Calculated properties

crystal	symmetry	case	theory	remark	result	lab value
MgSnP<sub>2</sub>O<sub>8</sub>	C2/m	-0.5% equibiaxial strain in (100)	DFT-PBEsol	-	lowest zone-center optical phonon frequency (negative if imaginary) 147.2 cm⁻¹; average high-frequency dielectric constant 3.108; mean long-wavelength refractive index 1.763	-
Pd<sub>5</sub>Sn	C2	-	DFT-r2SCAN	-	lowest zone-center optical phonon frequency (negative if imaginary) 68.43 cm⁻¹	-
MgYGaGe<sub>2</sub>	P3m1	-	MS-B86bl	-	density of states within about 0.2 eV of the Fermi energy 0.166 states/eV per atom	-
CsNaY<sub>2</sub>Se<sub>4</sub>	P-6m2	-	PET-OMAD-S (machine-learned potential)	-	E<sub>f</sub> -1.73 eV atom⁻¹	-
Cs<sub>2</sub>ScAlTe<sub>4</sub>	C2	+3% equibiaxial strain in (001)	DD-r²SCANH	-	calculated bandgap energy 3.69 eV	-
Pt<sub>4</sub>PdAu	P2/m	-	DFT-PBEsol	-	density of states within about 0.4 eV of the Fermi energy 1.341 states/eV per atom; highest Γ-point phonon frequency of the simulation cell 205.7 cm⁻¹; mixing energy relative to Pt<sub>2</sub>Pd and Pt<sub>2</sub>Au in the I4/mmm structure -6.781 meV atom⁻¹	-
Ni<sub>2</sub>AuIn	P4/mmm	-	DFT (LDA)	doubtful	density of states within about 0.2 eV of the Fermi energy 0.337 states/eV per atom; average v<sub>F</sub> 3.441 10⁵ m/s	-
Cu2HgSnTe4	I-42m	-	MACE-MPA-0 (machine-learned potential)	-	V/N 31.3 Å^3/atom	-
Ca2ZnO3	Immm	-	DFT-PBEsol	-	hole conductivity effective mass (directional harmonic mean) 1.784 m_0; VRH shear modulus G 54.59 GPa; E<sub>VRH</sub> 141.4 GPa; Poisson's ratio (Hill) 0.295; polycrystalline P-wave velocity 6.661 km s⁻¹	-
VMoIrRh	Pmmm	-	DFT-HSE06	without LO-TO splitting	highest Γ-point phonon frequency 237 cm⁻¹	-
MgCd<sub>3</sub>S<sub>2</sub>Se<sub>2</sub>	R-3m	-	DFT-PBEsol	without LO-TO splitting	highest Γ-point phonon frequency 289 cm⁻¹	-
WNb<sub>3</sub>C<sub>4</sub>	P-6m2	-	r²SCAN+D3(BJ)-ATM	-	calculated bandgap energy 0.00 eV	-
KTaO<sub>3</sub>	Cmmm	-	DFT-r2SCAN	without LO-TO splitting	highest Γ-point phonon frequency 818 cm⁻¹	KTaO3 (phase not stated): highest zone-centre phonon 837 cm⁻¹ (12 K, LO4 mode, infrared)
normal spinel Zn<sub>2</sub>SnO<sub>4</sub>	-	with the lattice vectors of Zn<sub>2</sub>PbO<sub>4</sub>	DFT-PBEsol	-	calculated minimum vertical band gap 0.251 eV	-
Rb<sub>2</sub>Na<sub>2</sub>TiSe<sub>4</sub>	C222	-	DFT-PBEsol	-	average high-frequency dielectric constant 3.797; mean long-wavelength refractive index 1.948	-
PbSnTe2	R3m	-1.2% uniaxial strain along [1-100]	DFT-r2SCAN	-	lowest zone-center optical phonon frequency (negative if imaginary) 39.04 cm⁻¹	-